DFT results

* GaV2Te4 [C2/m]: r2SCAN+rVV10 EFG Vzz (Ga) 1.23 ×10²¹ V/m², electric field gradient asymmetry η at the gallium nucleus 0.20, Ga quadrupolar coupling magnitude 5.11 MHz, highest-frequency Ga NQR line 2.57 MHz, EFG Vzz (V) -1.93 ×10²¹ V/m², electric field gradient asymmetry η at the vanadium nucleus 0.99